amorphous Al2O3 with 7.2 OH per nm², reaction ZnEt2 → ZnEt* + Et* (ZnEt2 = diethylzinc), 1.11 nm² cell by r²SCAN+rVV10 (remark: one patch of a glass that a learned potential made; other bonds change too; the slab has a lower form) → d_TS(Zn–O) of the bond formed in the reaction 2.15 Å, d_TS(C–Al) of the bond formed in the reaction 2.08 Å, Zn–C separation at the saddle point for the bond that breaks 2.56 Å, lower bound on the magnitude of the imaginary vibrational frequency at the transition state 40 cm⁻¹